GeO₈Si₂Sn (Immm, orthorhombic) was studied in MACE-MPA-0 (machine-learned potential), where its enthalpy of formation equals -2.20 eV per atom.